{"formula": "HfSi2PoO8", "sg": "C2/m, no. 12", "xc": "HSE06", "computed band gap [eV]": 4.17}
{"formula": "Pb2TlO2Cl3", "sg": "C2/m, no. 12", "xc": "optB86b-vdW", "computed band gap [eV]": 1.84}
{"formula": "Rb2NaHoCl6", "sg": "I4/m", "xc": "HSE06", "remark": "4f levels left out", "computed band gap [eV]": 6.81}
{"formula": "NaYTe2", "sg": "R-3m", "xc": "r2SCAN", "computed band gap [eV]": 1.57}